Calculated properties

Compound, Space group, System, Method, Remark, Surface energy per unit area [J/m2]
(101)-oriented tetragonal Rh2CuAl3 surface, "P4/mmm, tetragonal", 11.2 Å thick, PBEsol, -, 2.45
(001)-oriented lacunar spinel V4GaSe8 surface, "F-43m, cubic", 5.0 Å thick, MACE-MPA-0 (machine-learned potential), -, 0.23
MgCd4Se5, I-4, "(100) surface, 14.4 Å film", HSE06, -, 0.64
(11-20)-oriented hexagonal CaCuAs surface, "P-6m2, hexagonal", 4.1 Å thick, PBEsol, -, 1.08
(110)-oriented monoclinic Ir2Co2NiAl5 surface, "P2/m, monoclinic", 5.3 Å thick, PBEsol, -, 2.76
(10-11)-oriented Ta6Co7 mu phase surface, -, 8.2 Å thick, PBEsol, -, 3.37
(100)-oriented tetragonal FeCo5Zn2 surface, "I4/mmm, tetragonal", 9.8 Å thick, MS1, doubtful: it includes the strain energy of another functional's geometry, 2.11
Sc2Zn2O5, P-3m1, "(10-10) surface, 8.3 Å film", rigid-ion Morse (force field), -, 1.07
(11-20)-oriented hexagonal Ni6In2SnSb surface, "P-6m2, hexagonal", 4.1 Å thick, PBEsol, -, 1.23
(010)-oriented orthorhombic Hf3Pd2NiGaAl2 surface, "Amm2, orthorhombic", 18.2 Å thick, HSE06, doubtful: it includes the strain energy of another functional's geometry, 2.15
(100)-oriented tetragonal Sc2Pd2Sn surface, "P4/mbm, tetragonal", 15.0 Å thick, PET-OMAD-S (machine-learned potential), -, 1.38
(11-20)-oriented hexagonal MnCoGe surface, "P6_3/mmc, hexagonal", 4.0 Å thick, PBEsol, -, 1.89